Calculated properties

an O vacancy near the interface of Al2O3 on In-terminated InP(001), 0.1 Å into the amorphous Al2O3 from interface 1, the upper cation-terminated (001) face of InP against Al2O3 by HSE06 (remark: one site in one model; one charge is only metastable; includes a wider rearrangement of the stack; this method missed its lab check) => Et − Ev (0/-1), InP 1.80 eV, Et − Ev (-1/-2), InP 2.15 eV